DFT results

bixbyite In2O3 (space group Ia-3), Mo on In's site next to interstitial F, charge +1, spin 1/2, on the In site with 6 O at a mean 2.19 Å, about C1 symmetry, nucleus: Mo with 6 O at 1.85 to 2.18 Å and 1 F at 2.07 Å, part of the defect and with the most spin
functional: r2SCAN on HSE06 geometries
remark: transition-metal guests' couplings missed their lab check; the orbital term is left out, and may be large
a_iso for molybdenum-95: 90.5 MHz
anisotropic ⁹⁵Mo hyperfine constant b (A∥ = a + 2b): 31.8 MHz